Calculated properties

With r2SCAN, we obtain for Nb$_3$TiO$_8$ (Cmmm, No. 65) (uniaxial strain ∥ [010]: -1.5%) a mean atomic volume of 11.4 Å³ per atom. With PBEsol, we obtain for ordered Cd$_{0.2}$Zn$_{0.8}$Te (R3m, No. 160) a hole effective mass (harmonic mean over directions) of 0.222 m₀. With PET-OMat-S (machine-learned potential), we obtain for a freestanding sheet of Sn$_3$V$_2$O$_8$ (biaxial in-plane strain ε = +3.6%) a strain energy of 5.246 meV per atom and a mean in-plane 2D stress (positive = tensile) of 0.798 N/m. With MS2, we obtain for a sheet of HfS2 (+2.25% biaxial strain in its plane) a theoretical band-gap energy of 1.81 eV.